First-principles data

Compound & Case & Theory & Remark & Result \\
\hline
Ru overlayer of adatoms on Al-terminated RuAl(100) & slab area 1.07 × 10⁻¹⁴ cm² per cell & rev-vdW-DF2 & not checked against measurements; lies above a mixture of thinner and denser layers in rev-vdW-DF2; the program warned about an electronic state & E$_{f}$ per adsorbate at 11.2 nm⁻² (average, referenced to bulk Ru) 0.90 eV; E$_{f}$ per adsorbate at 13.0 nm⁻² (average, referenced to bulk Ru) 0.81 eV \\
Al(CH$_{3}$)-covered Co(0001) & slab area 0.85 × 10⁻¹⁴ cm² per cell & rev-vdW-DF2 & not checked against measurements & average formation energy per adsorbate at a coverage of 1.2 nm⁻², relative to bulk Al and gas-phase CH$_{4}$ and H$_{2}$ -0.65 eV; average formation energy per adsorbate at a coverage of 3.5 nm⁻², relative to bulk Al and gas-phase CH$_{4}$ and H$_{2}$ -0.72 eV; average formation energy per adsorbate at a coverage of 4.7 nm⁻², relative to bulk Al and gas-phase CH$_{4}$ and H$_{2}$ -0.74 eV; average formation energy per adsorbate at a coverage of 5.9 nm⁻², relative to bulk Al and gas-phase CH$_{4}$ and H$_{2}$ -0.74 eV; average formation energy per adsorbate at a coverage of 7.1 nm⁻², relative to bulk Al and gas-phase CH$_{4}$ and H$_{2}$ -0.75 eV; average formation energy per adsorbate at a coverage of 8.2 nm⁻², relative to bulk Al and gas-phase CH$_{4}$ and H$_{2}$ -0.69 eV \\
Ru(10$\bar{1}$5) surface covered with Me-amd ligands & 1.35 nm² cell, Me-amd: N,N'-dimethylacetamidinate & optB88-vdW//rev-vdW-DF2 & not checked against measurements; at best metastable in rev-vdW-DF2; a forced packing, past saturation & mean formation energy per adsorbate at 5.9 per nm², referenced to CH$_{4}$(g), NH$_{3}$(g) and H$_{2}$(g) 4.93 eV \\
an adlayer of Cp on Ir(211) & 1.09 nm² cell & optB88-vdW//rev-vdW-DF2 & not checked against measurements & adsorbate formation energy averaged over the layer, 0.9 nm⁻², with chemical potentials set by CH$_{4}$(g) and H$_{2}$(g) 3.28 eV; adsorbate formation energy averaged over the layer, 1.8 nm⁻², with chemical potentials set by CH$_{4}$(g) and H$_{2}$(g) 3.39 eV; adsorbate formation energy averaged over the layer, 2.7 nm⁻², with chemical potentials set by CH$_{4}$(g) and H$_{2}$(g) 3.64 eV; adsorbate formation energy averaged over the layer, 3.7 nm⁻², with chemical potentials set by CH$_{4}$(g) and H$_{2}$(g) 4.22 eV \\
atomic carbon adsorbed as a layer on Ni/Si-terminated NiSi(111) & slab area 1.16 × 10⁻¹⁴ cm² per cell & RPBE//rev-vdW-DF2 & not checked against measurements & adsorbate formation energy averaged over the layer, 0.9 nm⁻², with chemical potentials set by CH$_{4}$(g) and H$_{2}$(g) 2.26 eV; adsorbate formation energy averaged over the layer, 5.2 nm⁻², with chemical potentials set by CH$_{4}$(g) and H$_{2}$(g) 2.28 eV \\
an adlayer of atomic Br on Al-terminated Al3Ti(110) & 1.4 nm² cell & rev-vdW-DF2 & not checked against measurements; the surface itself rearranges; may be far too high, as forms that rebuild the surface were set aside & average formation energy per adsorbate with respect to Br$_{2}$ gas, 8.6 adsorbates/nm² -1.79 eV; average formation energy per adsorbate with respect to Br$_{2}$ gas, 10.0 adsorbates/nm² -1.64 eV \\
adlayer of Cp on Ni-terminated δ-Ni2Si(100) (axes b < a < c) & slab area 1.05 × 10⁻¹⁴ cm² per cell & rev-vdW-DF2 & not checked against measurements; at best metastable in rev-vdW-DF2; a forced packing, past saturation & adsorbate formation energy averaged over the layer, 4.8 nm⁻², with chemical potentials set by CH$_{4}$(g) and H$_{2}$(g) 5.81 eV \\
OH-covered Ni(111) & slab area 0.85 × 10⁻¹⁴ cm² per cell & r2SCAN+rVV10//rev-vdW-DF2 & not checked against measurements; the surface itself rearranges & adsorbate formation energy averaged over the layer, 11.8 nm⁻², with chemical potentials set by H$_{2}$O(g) and H$_{2}$(g) -0.43 eV \\
NH$_{2}$ on Si-terminated t-MoSi$_{2}$(112) & slab area 1.24 × 10⁻¹⁴ cm² per cell & rev-vdW-DF2 & not checked against measurements; the surface itself rearranges & adsorbate formation energy averaged over the layer, 4.8 nm⁻², with chemical potentials set by NH$_{3}$(g) and H$_{2}$(g) -0.85 eV; adsorbate formation energy averaged over the layer, 6.5 nm⁻², with chemical potentials set by NH$_{3}$(g) and H$_{2}$(g) -0.80 eV; adsorbate formation energy averaged over the layer, 8.1 nm⁻², with chemical potentials set by NH$_{3}$(g) and H$_{2}$(g) -0.75 eV; adsorbate formation energy averaged over the layer, 9.7 nm⁻², with chemical potentials set by NH$_{3}$(g) and H$_{2}$(g) -0.65 eV; adsorbate formation energy averaged over the layer, 12.9 nm⁻², with chemical potentials set by NH$_{3}$(g) and H$_{2}$(g) -0.48 eV; adsorbate formation energy averaged over the layer, 13.7 nm⁻², with chemical potentials set by NH$_{3}$(g) and H$_{2}$(g) -0.41 eV \\
adlayer of IrCp on Si-terminated IrSi(011) (axes b < a < c) & slab area 1.57 × 10⁻¹⁴ cm² per cell & RPBE//rev-vdW-DF2 & not checked against measurements & average formation energy per adsorbate at a coverage of 4.4 nm⁻², relative to bulk Ir and gas-phase CH$_{4}$ and H$_{2}$ 7.25 eV \\
adsorbed SiH layer on Sc/Si-terminated ScSi(010) (lattice constants c < a < b) & slab area 1.16 × 10⁻¹⁴ cm² per cell & r2SCAN+rVV10//rev-vdW-DF2 & not checked against measurements & adsorbate formation energy averaged over the layer, 0.9 nm⁻², with chemical potentials set by SiH$_{4}$(g) and H$_{2}$(g) -0.85 eV; adsorbate formation energy averaged over the layer, 3.4 nm⁻², with chemical potentials set by SiH$_{4}$(g) and H$_{2}$(g) -0.62 eV; adsorbate formation energy averaged over the layer, 4.3 nm⁻², with chemical potentials set by SiH$_{4}$(g) and H$_{2}$(g) -0.47 eV; adsorbate formation energy averaged over the layer, 6.9 nm⁻², with chemical potentials set by SiH$_{4}$(g) and H$_{2}$(g) -0.32 eV; adsorbate formation energy averaged over the layer, 8.6 nm⁻², with chemical potentials set by SiH$_{4}$(g) and H$_{2}$(g) -0.27 eV; adsorbate formation energy averaged over the layer, 10.3 nm⁻², with chemical potentials set by SiH$_{4}$(g) and H$_{2}$(g) -0.23 eV \\
Si-terminated HfSi(210) (lattice parameters b < c < a) covered with atomic hydrogen & slab area 1.07 × 10⁻¹⁴ cm² per cell & rev-vdW-DF2 & not checked against measurements & average formation energy per adsorbate with respect to H$_{2}$ gas, 0.9 adsorbates/nm² -0.23 eV; average formation energy per adsorbate with respect to H$_{2}$ gas, 3.7 adsorbates/nm² -0.23 eV; average formation energy per adsorbate with respect to H$_{2}$ gas, 5.6 adsorbates/nm² -0.23 eV; average formation energy per adsorbate with respect to H$_{2}$ gas, 7.5 adsorbates/nm² -0.21 eV; average formation energy per adsorbate with respect to H$_{2}$ gas, 13.1 adsorbates/nm² -0.17 eV; average formation energy per adsorbate with respect to H$_{2}$ gas, 15.0 adsorbates/nm² -0.16 eV \\
(CH$_{3}$)$_{3}$CN* adlayer on β-Mo$_{2}$N(001) (Mo/N termination) & slab area 1.08 × 10⁻¹⁴ cm² per cell & rev-vdW-DF2 & not checked against measurements & mean formation energy per adsorbate at 0.9 per nm², referenced to CH$_{4}$(g), NH$_{3}$(g) and H$_{2}$(g) 1.38 eV; mean formation energy per adsorbate at 1.9 per nm², referenced to CH$_{4}$(g), NH$_{3}$(g) and H$_{2}$(g) 1.42 eV; mean formation energy per adsorbate at 2.8 per nm², referenced to CH$_{4}$(g), NH$_{3}$(g) and H$_{2}$(g) 1.74 eV; mean formation energy per adsorbate at 3.7 per nm², referenced to CH$_{4}$(g), NH$_{3}$(g) and H$_{2}$(g) 1.87 eV \\
CH$_{3}$C adlayer on the Si-terminated CoSi$_{2}$ (111) facet & slab area 1.12 × 10⁻¹⁴ cm² per cell & RPBE//rev-vdW-DF2 & not checked against measurements; lies above a mixture of thinner and denser layers in rev-vdW-DF2 & adsorbate formation energy averaged over the layer, 1.8 nm⁻², with chemical potentials set by CH$_{4}$(g) and H$_{2}$(g) 3.00 eV \\
atomic fluorine overlayer on ZrSi$_{2}$(021) (Si termination, c < a < b) & slab area 0.92 × 10⁻¹⁴ cm² per cell & RPBE//rev-vdW-DF2 & not checked against measurements; lies above a mixture of thinner and denser layers in rev-vdW-DF2 & average formation energy per adsorbate with respect to F$_{2}$ gas, 4.4 adsorbates/nm² -3.79 eV \\
F/C49-TiSi$_{2}$(021) (atomic adlayer, Si-terminated substrate, a < c < b) & slab area 1.36 × 10⁻¹⁴ cm² per cell & rev-vdW-DF2 & not checked against measurements; the surface itself rearranges; at best metastable in rev-vdW-DF2; may be far too high, as forms that rebuild the surface were set aside & average formation energy per adsorbate with respect to F$_{2}$ gas, 22.1 adsorbates/nm² -3.77 eV \\
CH$_{2}$CHCH$_{2}$-covered Pt(111) & slab area 1.29 × 10⁻¹⁴ cm² per cell & r2SCAN+rVV10//rev-vdW-DF2 & - & adsorbate formation energy averaged over the layer, 5.4 nm⁻², with chemical potentials set by CH$_{4}$(g) and H$_{2}$(g) 2.58 eV; adsorbate formation energy averaged over the layer, 6.2 nm⁻², with chemical potentials set by CH$_{4}$(g) and H$_{2}$(g) 2.94 eV \\
layer of adsorbed CH$_{3}$O on N-terminated ε-TaN(10$\bar{1}$1) & slab area 1.12 × 10⁻¹⁴ cm² per cell & r2SCAN+rVV10//rev-vdW-DF2 & not checked against measurements; the surface itself rearranges; a forced packing, past saturation & mean formation energy per adsorbate at 11.6 per nm², referenced to CH$_{4}$(g), H$_{2}$O(g) and H$_{2}$(g) -0.02 eV; mean formation energy per adsorbate at 12.5 per nm², referenced to CH$_{4}$(g), H$_{2}$O(g) and H$_{2}$(g) 0.23 eV \\
atomic hydrogen adsorbed as a layer on Si/Ti-terminated Ti$_{5}$Si$_{3}$(0001) & slab area 1.44 × 10⁻¹⁴ cm² per cell & RPBE//rev-vdW-DF2 & not checked against measurements; its magnetic state may differ from rev-vdW-DF2's & average formation energy per adsorbate with respect to H$_{2}$ gas, 2.1 adsorbates/nm² -1.17 eV; average formation energy per adsorbate with respect to H$_{2}$ gas, 4.2 adsorbates/nm² -0.75 eV; average formation energy per adsorbate with respect to H$_{2}$ gas, 14.6 adsorbates/nm² -0.29 eV; average formation energy per adsorbate with respect to H$_{2}$ gas, 23.6 adsorbates/nm² -0.06 eV \\
NH-covered Rh(211) & slab area 1.07 × 10⁻¹⁴ cm² per cell & rev-vdW-DF2 & - & adsorbate formation energy averaged over the layer, 0.9 nm⁻², with chemical potentials set by NH$_{3}$(g) and H$_{2}$(g) -0.24 eV; adsorbate formation energy averaged over the layer, 3.7 nm⁻², with chemical potentials set by NH$_{3}$(g) and H$_{2}$(g) -0.18 eV; adsorbate formation energy averaged over the layer, 5.6 nm⁻², with chemical potentials set by NH$_{3}$(g) and H$_{2}$(g) -0.12 eV; adsorbate formation energy averaged over the layer, 7.5 nm⁻², with chemical potentials set by NH$_{3}$(g) and H$_{2}$(g) 0.04 eV; adsorbate formation energy averaged over the layer, 9.4 nm⁻², with chemical potentials set by NH$_{3}$(g) and H$_{2}$(g) 0.18 eV; adsorbate formation energy averaged over the layer, 11.2 nm⁻², with chemical potentials set by NH$_{3}$(g) and H$_{2}$(g) 0.32 eV \\
Al(CH$_{3}$)-covered Al/Ni-terminated NiAl(110) & slab area 0.94 × 10⁻¹⁴ cm² per cell & RPBE//rev-vdW-DF2 & not checked against measurements & average formation energy per adsorbate at a coverage of 1.1 nm⁻², relative to bulk Al and gas-phase CH$_{4}$ and H$_{2}$ -0.04 eV; average formation energy per adsorbate at a coverage of 2.1 nm⁻², relative to bulk Al and gas-phase CH$_{4}$ and H$_{2}$ -0.06 eV; average formation energy per adsorbate at a coverage of 3.2 nm⁻², relative to bulk Al and gas-phase CH$_{4}$ and H$_{2}$ -0.05 eV; average formation energy per adsorbate at a coverage of 4.3 nm⁻², relative to bulk Al and gas-phase CH$_{4}$ and H$_{2}$ -0.05 eV; average formation energy per adsorbate at a coverage of 5.3 nm⁻², relative to bulk Al and gas-phase CH$_{4}$ and H$_{2}$ -0.02 eV; average formation energy per adsorbate at a coverage of 6.4 nm⁻², relative to bulk Al and gas-phase CH$_{4}$ and H$_{2}$ 0.02 eV \\
an adlayer of atomic Ir on Al/Ir-terminated IrAl(110) & 1.02 nm² cell & optB88-vdW//rev-vdW-DF2 & not checked against measurements; lies above a mixture of thinner and denser layers in rev-vdW-DF2 & E$_{f}$ per adsorbate at 3.9 nm⁻² (average, referenced to bulk Ir) 1.12 eV; E$_{f}$ per adsorbate at 5.9 nm⁻² (average, referenced to bulk Ir) 1.06 eV; E$_{f}$ per adsorbate at 7.8 nm⁻² (average, referenced to bulk Ir) 0.79 eV; E$_{f}$ per adsorbate at 9.8 nm⁻² (average, referenced to bulk Ir) 0.69 eV; E$_{f}$ per adsorbate at 11.7 nm⁻² (average, referenced to bulk Ir) 0.55 eV; E$_{f}$ per adsorbate at 13.7 nm⁻² (average, referenced to bulk Ir) 0.44 eV \\
an adlayer of CH3C on Al/Rh-terminated RhAl(110) & 1.01 nm² cell & RPBE//rev-vdW-DF2 & not checked against measurements; at best metastable in rev-vdW-DF2; a forced packing, past saturation & adsorbate formation energy averaged over the layer, 11.9 nm⁻², with chemical potentials set by CH$_{4}$(g) and H$_{2}$(g) 4.32 eV \\
OH/γ-TiAl(110) (Al-terminated) & slab area 1.37 × 10⁻¹⁴ cm² per cell & optB88-vdW//rev-vdW-DF2 & not checked against measurements; the surface itself rearranges & adsorbate formation energy averaged over the layer, 15.3 nm⁻², with chemical potentials set by H$_{2}$O(g) and H$_{2}$(g) -1.57 eV; adsorbate formation energy averaged over the layer, 17.5 nm⁻², with chemical potentials set by H$_{2}$O(g) and H$_{2}$(g) -1.52 eV; adsorbate formation energy averaged over the layer, 18.3 nm⁻², with chemical potentials set by H$_{2}$O(g) and H$_{2}$(g) -1.46 eV \\
O-adsorbed PtSi(011) (Si termination, axis order b < a < c) & slab area 1.58 × 10⁻¹⁴ cm² per cell & optB88-vdW//rev-vdW-DF2 & not checked against measurements & average formation energy per adsorbate with respect to O$_{2}$ gas, 0.6 adsorbates/nm² -2.75 eV \\
F overlayer of adatoms on Al-terminated Al$_{3}$Ta(110) & slab area 1.4 × 10⁻¹⁴ cm² per cell & RPBE//rev-vdW-DF2 & not checked against measurements; the surface itself rearranges; may be far too high, as forms that rebuild the surface were set aside & average formation energy per adsorbate with respect to F$_{2}$ gas, 15.1 adsorbates/nm² -3.98 eV; average formation energy per adsorbate with respect to F$_{2}$ gas, 18.6 adsorbates/nm² -3.85 eV; average formation energy per adsorbate with respect to F$_{2}$ gas, 20.1 adsorbates/nm² -3.81 eV \\
an adlayer of CH3C on Hf/N-terminated HfN(100) & 1.03 nm² cell & rev-vdW-DF2 & not checked against measurements; the program warned about an electronic state & adsorbate formation energy averaged over the layer, 6.8 nm⁻², with chemical potentials set by CH$_{4}$(g) and H$_{2}$(g) 2.78 eV; adsorbate formation energy averaged over the layer, 7.8 nm⁻², with chemical potentials set by CH$_{4}$(g) and H$_{2}$(g) 2.86 eV; adsorbate formation energy averaged over the layer, 8.8 nm⁻², with chemical potentials set by CH$_{4}$(g) and H$_{2}$(g) 2.93 eV; adsorbate formation energy averaged over the layer, 9.7 nm⁻², with chemical potentials set by CH$_{4}$(g) and H$_{2}$(g) 3.07 eV \\
an adlayer of Me-amd on Al/Sc-terminated Al3Sc(111) & 1.16 nm² cell, Me-amd: N,N'-dimethylacetamidinate & RPBE//rev-vdW-DF2 & not checked against measurements & mean formation energy per adsorbate at 0.9 per nm², referenced to CH$_{4}$(g), NH$_{3}$(g) and H$_{2}$(g) 5.06 eV; mean formation energy per adsorbate at 1.7 per nm², referenced to CH$_{4}$(g), NH$_{3}$(g) and H$_{2}$(g) 5.12 eV; mean formation energy per adsorbate at 2.6 per nm², referenced to CH$_{4}$(g), NH$_{3}$(g) and H$_{2}$(g) 5.12 eV; mean formation energy per adsorbate at 3.4 per nm², referenced to CH$_{4}$(g), NH$_{3}$(g) and H$_{2}$(g) 5.40 eV \\
BH-covered Mo(110) & slab area 1.12 × 10⁻¹⁴ cm² per cell & r2SCAN+rVV10//rev-vdW-DF2 & at best metastable in rev-vdW-DF2 & adsorbate formation energy averaged over the layer, 23.2 nm⁻², with chemical potentials set by BH$_{3}$(g) and H$_{2}$(g) -1.46 eV \\
adlayer of iPr-amd on Al-terminated θ-CuAl2(001) & 1.83 nm² cell, iPr-amd: N,N'-diisopropylacetamidinate & optB88-vdW//rev-vdW-DF2 & not checked against measurements & mean formation energy per adsorbate at 0.5 per nm², referenced to CH$_{4}$(g), NH$_{3}$(g) and H$_{2}$(g) 4.51 eV; mean formation energy per adsorbate at 1.1 per nm², referenced to CH$_{4}$(g), NH$_{3}$(g) and H$_{2}$(g) 4.45 eV; mean formation energy per adsorbate at 1.6 per nm², referenced to CH$_{4}$(g), NH$_{3}$(g) and H$_{2}$(g) 4.50 eV; mean formation energy per adsorbate at 2.2 per nm², referenced to CH$_{4}$(g), NH$_{3}$(g) and H$_{2}$(g) 5.13 eV \\